r2SCAN meta-GGA run on Fe2P-type Pt2Ge finished: E_form = -0.36 eV atom⁻¹